First-principles data

optB86b-vdW gives TiVCN [R3m] a mean density of states in a window of roughly ±0.4 eV centred on E_F of 0.450 states/eV per atom.

PBE+D3 gives LiAg2 [P-3m1] an atomic volume of 16 Å3/atom.

r²SCAN+SOC gives a (11-20)-oriented WC-type TaC surface (film thickness 9.1 Å) a work function Φ of 4.2 eV. Measurements on TaC (Fm-3m) find a work function of 3.8 eV.

PBE+D4 predicts that a (11-20) film of AuCd (ca. 8 Å thick) has a work function Φ of 4.3 eV.

LDA gives the (11-20) surface of NiCo2Ge2 [P3m1] (3.8 Å film) a mean density of states in a window of roughly ±0.2 eV centred on E_F of 1.198 states/eV per atom.

PBEsol gives a (010)-oriented Sn2Si3CGe4 surface [Imm2] (film thickness 7.9 Å) a mean density of states in a window of roughly ±0.2 eV centred on E_F of 0.367 states/eV per atom.

HSE06 gives the (100) surface of SnO2 [P42/nmc] (14.4 Å film) an electron affinity (EA) of 6.0 eV. In experiments on SnO2 (rutile, P42/mnm), the electron affinity is 4.5 eV (approximate, from conduction band minimum versus vacuum).

HSE06@PBE predicts that LiGaAsI [R3m] has a calculated smallest valence-to-conduction band gap at the same k-point of 1.238 eV.